DFT results

MnAlSn in I4mm by PET-OMat-S (machine-learned potential) -> formation energy 0.04 eV per atom
TiWGe in P4/nmm by r2SCAN meta-GGA -> formation energy -0.01 eV per atom